| compound | symmetry | system | method | remark | surface energy per unit area [J/m2] |
|---|---|---|---|---|---|
| BaAu2InSn intermetallic | #129 | (1 1 0) surface plane, slab thickness = 4.9 Å | HSE06 | doubtful: it includes the strain energy of another functional's geometry | 0.59 |
| Pt2PdNi4 | R3m | (11-20) surface, 5.3 Å film | r2SCAN | - | 2.06 |
| BaFeP | P4/nmm | (100) surface, 11.4 Å film | PBEsol | - | 1.09 |
| CsH | P63/mmc | (10-10) surface, 18.6 Å film | PBEsol | - | 0.19 |